Calculated properties

Compound  Symmetry  Method  Spin Monte Carlo Curie point [K]  measured
La₂NiMnO₆  Fm3̄m, no. 225  UppASD  494  La2NiMnO6 (B-site ordered perovskite): Curie temperature 280 K